Calculated properties

PET-MAD-S 1.6 (machine-learned potential) run on Ti3Hf2C2N3 [R3m, No. 160], point defect Va_Ti^× (site 3 of 3), 40-atom host supercell, chemical potentials taken from the elemental phases finished: E_f = 6.5 eV
GGA-PBE run on HfSSe [P2/m], neutral Hf vacancy (next to 2 S and 4 Se), 24-atom cell, from the pure elements (remark: doubtful: it includes the strain energy of another functional's geometry) finished: E_f = 7.6 eV
GGA-PBEsol run on (111) Co3Mn surface [Pm-3m, No. 221], d_slab = 5.9 Å (remark: doubtful) finished: surface energy per unit area = 2.9 J/m^2
MS2 run on Cu2WS4, ultrathin sheet finished: IP = 5.8 eV
GGA-PBE run on MgZr2TiBi2 [Immm, No. 71] finished: density of states N(E) averaged over approximately E_F ± 0.2 eV = 0.658 states/eV per atom
GGA-PBEsol run on LaYTa2O8 [P2, No. 3], point defect Ta_i^×, 24-atom supercell finished: maximum host-atom displacement Δr_max = 0.315 angstrom
r²SCAN run on SrCa4S5 [R-3m, No. 166], point defect As_S (site 2 of 3), 1 in every 15 substituted finished: cell length a = 4.097 angstrom, unit-cell parameter c = 50.17 angstrom, average distance from the impurity site to the 6 nearest atoms = 2.954 angstrom, per-atom volume change ΔV/V_0 = 1.210 %
GGA-PBE run on YSc2InN4 [I-4m2], neutral N vacancy (next to 1 In, 3 Sc and 2 Y), 32-atom cell (remark: doubtful) finished: net magnetic moment of the simulation cell (spin only) = 0.197 μ_B, largest single-site spin moment (m_max) = 0.021 μ_B
GGA-PBE run on Mg2CdZnO4 [R3m, No. 160], point defect Al_Zn, 1 in every 4 substituted finished: cell length a = 3.089 angstrom, unit-cell parameter c = 31.12 angstrom, average distance from the impurity site to the 6 nearest atoms = 1.999 angstrom, per-atom volume change ΔV/V_0 = -0.179 %
GW (G₀W₀@PBE) run on B2PN [P-4m2] finished: calculated band gap = 1.3 eV
GGA-PBE run on NaCo5O3F5 [Cm, No. 8], point defect Va_Co^× (next to 4 F and 2 O), 28-atom supercell (remark: not the ground state) finished: net magnetic moment of the simulation cell (spin only) = 27 μ_B, largest single-site spin moment (m_max) = 2.532 μ_B
GGA-PBEsol run on CoNiAl2 [P21], (001) surface, 9.1 Å film finished: mean nearest-neighbor separation = 2.362 angstrom, vertical distance between the film's topmost and bottommost nuclei = 8.317 angstrom, shortest interatomic contact = 2.328 angstrom
GGA-PBEsol run on vacancy-ordered double perovskite Cs2WCl6 [Fm-3m], (110) surface, 3.6 Å film finished: vacuum work function = 4.0 eV
LDA run on Sn3Ge3H2, sheet finished: vacuum work function = 4.5 eV
rev-vdW-DF2 run on (11-20) ScNbC2 surface [R-3m, No. 166], d_slab = 6.4 Å (remark: doubtful: it includes the strain energy of another functional's geometry) finished: surface energy per unit area = 3.1 J/m^2
HSE run on (11-20) CdHgSTe surface [P3m1, No. 156], d_slab = 8.7 Å finished: calculated band gap = 1.9 eV
PET-OMat-S (machine-learned potential) run on In3GaN4 [P-43m] finished: volume = 15 Å³/atom
LDA run on CuAlPBr [R3m, No. 160] finished: density of states N(E) averaged over approximately E_F ± 0.2 eV = 0.427 states/eV per atom, average Fermi velocity = 5.088 10⁵ m/s
MACE-MPA-0+D3(BJ) (machine-learned potential) run on BiSbSTe2 [R3m, No. 160] (remark: without LO-TO splitting) finished: highest Γ-point phonon frequency = 221 cm^-1
GGA-PBEsol run on Au2PdSn3 [P-3m1, No. 164] finished: density of states N(E) averaged over approximately E_F ± 0.4 eV = 0.377 states/eV per atom
vdW-DF-cx run on V2MnCo [P4/mmm], (110) surface, 6.1 Å film finished: total magnetic moment per atom = 0.0 μ_B/atom
r²SCAN run on NaZnSb [P4/nmm, No. 129], point defect Ga_Zn, 1 in every 8 substituted finished: cell length a = 4.481 angstrom, unit-cell parameter c = 7.340 angstrom, average distance from the impurity site to the 4 nearest atoms = 2.775 angstrom, per-atom volume change ΔV/V_0 = 1.570 %
WC run on (111) Ru surface [Fm-3m, No. 225], d_slab = 13.0 Å (remark: doubtful: it includes the strain energy of another functional's geometry) finished: surface energy per unit area = 2.7 J/m^2
r²SCAN run on HfReSi [P31m, No. 157] finished: density of states N(E) averaged over approximately E_F ± 0.4 eV = 0.253 states/eV per atom